We ran DFT (r2SCAN) on Rb4SiCN4 (C2/m) and found that its avg. 1NN shell distance (Rb site) is 3.074 angstrom.